Simulation summary

Formula; Space group; Case; Theory; Remark; Result; experimental value
Pt3SSe5; P3m1; -; PBE+D3(BJ); -; "a-axis length 3.740 Å; c lattice constant 14.35 Å"; -
CuZrHf; I4mm; (100) surface, t_film = 7.9 Å; PBE; -; electronic density of states near the Fermi level (within about 0.2 eV) 0.978 states/eV per atom; -
LaNaO2; R-3m; -; PBEsol; -; "a-axis length 3.648 Å; c lattice constant 16.58 Å; crystal density 5.053 g cm⁻³; average nearest-neighbor distance ⟨d_NN⟩ 2.474 Å; closest atom–atom distance 2.425 Å"; -
InBP2; P3m1; -; r2SCAN+SOC; -; electronic density of states near the Fermi level (within about 0.2 eV) 0.060 states/eV per atom; -
ScMgSe2I; I-4m2; -; PBEsol; -; "a-axis length 4.262 Å; c lattice constant 15.91 Å"; -
WMo4; Fmmm; -; PBE; -; electronic density of states near the Fermi level (within about 0.2 eV) 0.587 states/eV per atom; -
TaMoS2Se2; P-6m2; Fe substituting for Ta, 1 in 4; r2SCAN+D3(BJ); -; substitution energy E_sub 2.5 eV; -
2H-WTe2; P63/mmc; sheet, 2 layers; rVV10; -; m_e* 0.32 m0; -
PbCaB4C4; I422; -; PBEsol; -; K_0 131 GPa; -
AlLi; -; (110) film, about 11 Å thick, with cadmium in place of the outermost lithium; r²SCAN; -; E_vac − E_F 3.8 eV; -
ordered Ta0.5Nb0.5P2; Cm; -; PBEsol; -; K_0 172 GPa; -
Bi2BaCl8; C2/m; -; AM05; -; orientationally averaged effective hole mass (harmonic average) 1.228 m0; -
TaSiC2; P3m1; C-site As (site 1 of 6), site fraction 1/24; r²SCAN; -; substitution energy E_sub 1.6 eV; -
Ta4NbVC2N4; P3m1; -; MACE-MPA-0 (machine-learned potential); -; mean atomic volume 11 Å³/atom; -
Sb3GaSe2Te4; -; neutral Te vacancy (site 2 of 4) in a sheet, 20-atom cell, from the pure elements; PBE; -; formation energy 0.9 eV; -
WSiC2; P63mc; Al substituting for Si, 1 in 8; PBE; doubtful: it includes the strain energy of another functional's geometry; substitution energy E_sub 0.1 eV; -
ordered TaSe0.5S1.5; -; sheet; PBEsol; doubtful; electronic density of states near the Fermi level (within about 0.4 eV) 0.597 states/eV per atom; -
zinc-blende AlAs; -; (110) surface, t_film = 8.1 Å; vdW-DF-C09; -; E_vac − E_VBM 5.3 eV; AlAs (F-43m): ionisation energy = 6 eV
Ge2SiN4; P21/m; (010) surface, t_film = 6.1 Å; HSE06@PBE; -; calculated smallest valence-to-conduction band gap at the same k-point 2.502 eV; -
La2ScAlO6; R-3; -; vdW-DF-C09; -; orientationally averaged effective hole mass (harmonic average) 0.985 m0; -
ScLaSb; I4/mmm; (100) surface, t_film = 4.5 Å; PBEsol; -; E_vac − E_F 3.1 eV; -
InGaAl4As4Sb2; Cm; -; PBEsol; -; "Ga–neighbour distance averaged over the 4 closest atoms 2.550 Å; In–neighbour distance averaged over the 4 closest atoms 2.686 Å"; -
In2GeSiO7; Cm; neutral native In interstitial, 33-atom supercell, elemental reference states; PBEsol; -; formation energy 3.3 eV; -
Cu7Pd; Pmmm; -; MACE-MPA-0 (machine-learned potential); -; K_0 137 GPa; -